With r2SCAN, we obtain for Ba2AuGa4Ge3 [P-4m2] a permittivity at 633 nm (ε1) of -2.5 and a permittivity at 633 nm (ε2) of 20. With r2SCAN, we obtain for Fe₃InSn₅ [No. 191] a permittivity at 633 nm (ε1) of -3.5 and a permittivity at 633 nm (ε2) of 28. Calculations on Mg₂NiPd [No. 123] with r2SCAN yield a permittivity at 633 nm (ε1) of -7.3 and a permittivity at 633 nm (ε2) of 15. With r2SCAN, we obtain for VCr2Mn [Immm] a permittivity at 633 nm (ε1) of 10 and a permittivity at 633 nm (ε2) of 28.